Compound & Case & Method & Remark & E$_{th}$ (thermochemical, 0 K) [eV] \\
\hline
the gas-phase dissociative electron attachment e⁻ + BEtCl2 → BCl2⁻ + C2H5 & - & PBE0-D3(BJ)//ωB97X-D3(BJ) & not checked against measurements & 3.08 \\
the gas-phase dissociative ionization e⁻ + SnH2(NCMe) → SnH2 + MeCN⁺ + 2 e⁻ & NCMe: acetonitrile & CCSD(T)//ωB97X-D3(BJ) & not checked against measurements & 12.71 \\
the gas-phase dissociative electron attachment e⁻ + NbFCl4 → NbFCl3⁻ + Cl & - & PBE0-D3(BJ)//ωB97X-D3(BJ) & not checked against measurements & 0.77 \\
gas-phase dissociative electron attachment e⁻ + AlBr3(OMe2) → AlBr2(OMe2) + Br⁻ & - & CCSD(T)//ωB97X-D3(BJ) & not checked against measurements & 1.29 \\
gas-phase reaction e + Mo(C$_{2}$H$_{4}$)(CO)$_{5}$ → CO⁺ + Mo(C$_{2}$H$_{4}$)(CO)$_{4}$ + 2e & - & PBE0-D3(BJ)//ωB97X-D3(BJ) & not checked against measurements & 15.49 \\
the gas-phase dissociative ionization e⁻ + AlMe2(dmae) → AlMe(dmae) + CH3⁺ + 2 e⁻ & dmae: 2-dimethylaminoethoxo & PBE0-D3(BJ)//ωB97X-D3(BJ) & not checked against measurements & 13.54 \\
gas-phase ion-pair formation e⁻ + Rh(C5Me5)(cod) → Rh(C5Me5)⁻ + cod⁺ + e⁻ & cod: 1,5-cyclooctadiene & r2SCAN-D4//ωB97X-D3(BJ) & not checked against measurements; the double hybrid and the other functionals disagree & 11.55 \\
gas-phase dissociative ionization e⁻ + Co(MeCp)(CO)2 → Co(MeCp)(CO)⁺ + CO + 2 e⁻ & - & r2SCAN-D4//ωB97X-D3(BJ) & not checked against measurements; the double hybrid and the other functionals disagree; a ground state's spin is unsure & 9.37 \\
the gas-phase dissociative electron attachment e⁻ + RuO2H2 → RuO2H + H⁻ & - & PBE0-D3(BJ)//ωB97X-D3(BJ) & not checked against measurements & 2.31 \\
the gas-phase ion-pair formation e⁻ + ClNO2 → ClNO⁺ (as loosely held pieces) + O⁻ + e⁻ & - & r2SCAN-D4//ωB97X-D3(BJ) & not checked against measurements & 12.62 \\
gas-phase dissociative electron attachment e⁻ + nHexNH2 → CH3CH2CH2CH2CH2⁻ + CH2NH2 & parent molecule: hexylamine & PBE0-D3(BJ)//ωB97X-D3(BJ) & not checked against measurements & 3.48 \\
the gas-phase dissociative ionization e⁻ + MgCl(NHtBu) → MgCl⁺ + NHtBu + 2 e⁻ & - & B2GP-PLYP-D3(BJ)//ωB97X-D3(BJ) & not checked against measurements & 11.03 \\